Calculated properties

rhombohedral InB6Sb7 in R3 by SCAN+rVV10 => calculated minimum vertical band gap 1.780 eV